Simulation summary

Within PBE0, monoclinic WMoSi4 (P2, no. 3) (+0.5% isotropic strain within the (100) plane) (remark: doubtful: the step to a band edge, which was taken from another method's bands, may not hold here) is found to have a calculated band gap of 1.04 eV.